compound & theory & excited-to-ground-state difference in static dipole moment (Δμ) [D] \\
\hline
substitutional carbon complex occupying B(-1,-2), B(0,-1), B(0,0), N(-1,-2), N(0,-1) and N(0,0) in hexagonal boron nitride strained by (+2, +2)% & r2SCAN Berry phase and orbital centroids & 2.54 \\